Calculated properties

When a complex of hafnium-site scandium and an oxygen vacancy (ScHf–VO) in baddeleyite-type HfO$_{2}$ (0 charge state, spin-1/2, at the O site with 3 Hf neighbors at an average distance of 2.08 Å, near-C1 symmetry) is calculated with r²SCAN on HSE06 geometries, the net spin on all the Hf atoms is 0.52 electrons, the net spin on all the O atoms is 0.32 electrons and the net spin on all the Sc atoms is 0.16 electrons.